First-principles data

Q: What does PBEsol give for a neutral interstitial lithium atom ($\mathrm{Li_{i}}$) in ScIn$_2$AlO$_6$ in #146 (40-atom cell, from the pure elements)?
A: The formation energy is 0.1 eV.

Task: estimate the SevenNet-0 (machine-learned potential) result for a neutral interstitial hydrogen atom ($\mathrm{H_{i}}$) in SnSiGeO$_6$ in #1 (27-atom cell, from the pure elements).
Answer: formation energy -0.3 eV

Task: estimate the LDA result for a neutral vacancy on the germanium sublattice ($\mathrm{V_{Ge}}$) in Heusler Ni$_2$ZnGe (32-atom cell, from the pure elements) (remark: doubtful: it includes the strain energy of another functional's geometry).
Answer: formation energy 1.9 eV

Task: estimate the LDA result for neutral zinc on the germanium site ($\mathrm{Zn_{Ge}}$) in chalcopyrite ZnGeP$_2$ in #122 (32-atom cell, from the pure elements) (remark: doubtful: it includes the strain energy of another functional's geometry).
Answer: formation energy 1.0 eV